compound & space group & system & functional & remark & result \\
\hline
c-BN & - & complex formed by oxygen at the nitrogen position and the boron vacancy, charge -1, spin 1/2, about Cs symmetry, nucleus: O with 3 B at 1.52 Å, part of the defect, 2.82 Å from the atom with the most spin & DD-PBE0 on HSE06 geometries & - & isotropic ¹⁷O HFCC 3.20 MHz; axial component of the ¹⁷O hyperfine tensor, (A∥ − A$_{iso}$)/2 -0.48 MHz; ¹⁷O quadrupolar coupling constant C$_Q$ 8.51 MHz; site spin magnetisation (Voronoi-cell integration) 0.001 electrons \\
quartz (SiO$_2$) & #154 & complex formed by boron at the silicon position and sulfur at the oxygen position, charge 0, spin 1/2, about C1 symmetry, nucleus: O with 2 Si at 1.61 Å, 3.02 Å from the atom with the most spin & PBEsol on HSE06 geometries & - & isotropic ¹⁷O HFCC -7.47 MHz; axial component of the ¹⁷O hyperfine tensor, (A∥ − A$_{iso}$)/2 -2.95 MHz; ¹⁷O quadrupolar coupling constant C$_Q$ -5.05 MHz; site spin magnetisation (Voronoi-cell integration) 0.021 electrons \\
bixbyite In$_2$O$_3$ & #206 & complex formed by gallium at the indium position and molybdenum at the indium position, charge +2, spin 1/2, on the In site with 6 O at a mean 2.19 Å and the In site with 6 O at a mean 2.19 Å, about C1 symmetry, nucleus: O with 1 Mo at 1.95 Å and 3 In at 2.29 to 2.32 Å, 1.95 Å from the atom with the most spin & HSE06 & - & isotropic ¹⁷O HFCC -3.23 MHz; axial component of the ¹⁷O hyperfine tensor, (A∥ − A$_{iso}$)/2 -7.80 MHz; ¹⁷O quadrupolar coupling constant C$_Q$ 2.48 MHz; asymmetry of the EFG tensor 0.25; site spin magnetisation (Voronoi-cell integration) 0.049 electrons; N$_p$↑ − N$_p$↓ in the atom's PAW sphere 0.023 electrons \\
InGaZnO$_4$ & #10 & complex formed by tungsten at the indium position and the gallium vacancy, Ga and Zn ordered in rows, charge -1, spin 1/2, on the In site with 6 O at a mean 2.19 Å, about C1 symmetry, nucleus: O with 1 W at 2.00 Å, 1 Ga at 2.09 Å and 2 In at 2.27 to 2.31 Å, 2.0 Å from the atom with the most spin & HSE06 & sensitive to the k-mesh & isotropic ¹⁷O HFCC -0.06 MHz; axial component of the ¹⁷O hyperfine tensor, (A∥ − A$_{iso}$)/2 -5.83 MHz; site spin magnetisation (Voronoi-cell integration) 0.045 electrons; N$_p$↑ − N$_p$↓ in the atom's PAW sphere 0.011 electrons \\
monoclinic HfO2 & P21/c & Nb on Hf's site next to interstitial H, charge -1, spin 1/2, about C1 symmetry, nucleus: O with 2 Hf at 2.01 to 2.09 Å, 1 Nb at 2.10 Å and 1 H at 2.13 Å, 2.1 Å from the atom with the most spin & DD-PBE0 on HSE06 geometries & - & isotropic ¹⁷O HFCC 2.59 MHz; axial component of the ¹⁷O hyperfine tensor, (A∥ − A$_{iso}$)/2 -4.14 MHz; ¹⁷O quadrupolar coupling constant C$_Q$ -1.97 MHz; site spin magnetisation (Voronoi-cell integration) 0.035 electrons \\
HfZrO$_4$ & #7 & complex formed by nitrogen at the oxygen position and silicon at the hafnium position, polar orthorhombic phase, Hf and Zr in alternate (001) planes, charge 0, spin 1/2, on the O site with 2 Hf and 1 Zr at a mean 2.11 Å, about C1 symmetry, nucleus: O with 1 Si at 1.98 Å, 2 Zr at 2.15 to 2.31 Å and 1 Hf at 2.18 Å, 2.64 Å from the atom with the most spin & HSE06 & this charge is never the stable one & isotropic ¹⁷O HFCC -8.87 MHz; axial component of the ¹⁷O hyperfine tensor, (A∥ − A$_{iso}$)/2 -4.05 MHz; ¹⁷O quadrupolar coupling constant C$_Q$ -1.77 MHz; asymmetry of the EFG tensor 0.40; site spin magnetisation (Voronoi-cell integration) 0.023 electrons; local s-channel spin population (PAW-sphere projection) 0.001 electrons \\
α-Al2O3 & R-3c & C on O's site next to Y on Al's site, charge -1, spin 1/2, about C1 symmetry, nucleus: O with 4 Al at 1.85 to 2.04 Å, 2.66 Å from the atom with the most spin & r2SCAN on HSE06 geometries & in a test radical the isotropic part was over 25% off the all-electron value & isotropic ¹⁷O HFCC -22.8 MHz; axial component of the ¹⁷O hyperfine tensor, (A∥ − A$_{iso}$)/2 -6.40 MHz \\
hafnon (HfSiO$_4$) & - & complex formed by lanthanum at the hafnium position and lanthanum at the hafnium position, charge -1, spin 1/2, about C2h symmetry, nucleus: O with 1 Si at 1.61 Å and 2 La at 2.33 to 2.38 Å, with the most spin, mean of 2 alike & HSE06 & - & isotropic ¹⁷O HFCC -20.2 MHz; axial component of the ¹⁷O hyperfine tensor, (A∥ − A$_{iso}$)/2 -43.0 MHz; site spin magnetisation (Voronoi-cell integration) 0.263 electrons; local s-channel spin population (PAW-sphere projection) 0.004 electrons; N$_p$↑ − N$_p$↓ in the atom's PAW sphere 0.229 electrons \\
monoclinic ZrO2 & P21/c & Sc on Zr's site next to interstitial H, charge +1, spin 1/2, about C1 symmetry, nucleus: O with 3 Zr at 2.02 to 2.24 Å, 2.77 Å from the atom with the most spin & DD-PBE0 on HSE06 geometries & a lower, rearranged state exists & isotropic ¹⁷O HFCC -8.06 MHz; axial component of the ¹⁷O hyperfine tensor, (A∥ − A$_{iso}$)/2 -9.04 MHz; ¹⁷O quadrupolar coupling constant C$_Q$ -0.91 MHz; site spin magnetisation (Voronoi-cell integration) 0.052 electrons \\
β-Ga$_2$O$_3$ & #12 & complex formed by tin at the gallium position and the gallium vacancy, charge 0, spin 1, on the Ga site with 4 O at a mean 1.84 Å and the Ga site with 4 O at a mean 1.84 Å, about C2h symmetry, nucleus: O with 4 Ga at 1.88 to 2.10 Å, 2.77 Å from the atom with the most spin, mean of 4 alike & r2SCAN on HSE06 geometries & in a test radical the isotropic part was over 25% off the all-electron value & isotropic ¹⁷O HFCC -2.33 MHz; axial component of the ¹⁷O hyperfine tensor, (A∥ − A$_{iso}$)/2 -2.79 MHz \\
rutile (TiO$_2$) & - & complex formed by gallium at the titanium position and the oxygen vacancy, charge +2, spin 1/2, about C1 symmetry, nucleus: O with 3 Ti at 1.90 to 2.01 Å, 2.77 Å from the atom with the most spin, mean of 2 alike & HSE06 & - & isotropic ¹⁷O HFCC -5.37 MHz; axial component of the ¹⁷O hyperfine tensor, (A∥ − A$_{iso}$)/2 -3.95 MHz; ¹⁷O quadrupolar coupling constant C$_Q$ 1.85 MHz; asymmetry of the EFG tensor 0.82; site spin magnetisation (Voronoi-cell integration) 0.021 electrons; local s-channel spin population (PAW-sphere projection) 0.001 electrons \\
rutile GeO$_2$ & - & complex formed by arsenic at the germanium position and fluorine at the oxygen position, charge +1, spin 1/2, about Cs symmetry, nucleus: O with 2 Ge at 1.86 to 1.93 Å and 1 As at 1.90 Å, 1.9 Å from the atom with the most spin & DD-PBE0 on HSE06 geometries & this charge is never the stable one & isotropic ¹⁷O HFCC -95.0 MHz; axial component of the ¹⁷O hyperfine tensor, (A∥ − A$_{iso}$)/2 -19.8 MHz; ¹⁷O quadrupolar coupling constant C$_Q$ 8.43 MHz; site spin magnetisation (Voronoi-cell integration) 0.118 electrons \\